## CuIn2O4 (I4/mmm, #139)
hybrid DFT (HSE06) results
lowest optical phonon at the zone centre (negative if imaginary): -239.0 cm⁻¹